Computed values

Q: What does DD-RSH-CAM give for Er at the C position in 4H-SiC (Wyckoff 2a site, 4-fold coordinated by Si, mean neighbour distance 1.89 Å)?
A: The shortest Er–Si separation, defect charge +2 is 2.36 angstrom, the Δr(Er) from the lattice site, q = +2 is 0.98 angstrom, the shortest Er–Si separation, defect charge +1 is 2.34 angstrom, the Δr(Er) from the lattice site, q = +1 is 0.95 angstrom, the shortest Er–C separation, defect charge -1 is 2.41 angstrom and the Δr(Er) from the lattice site, q = -1 is 0.94 angstrom.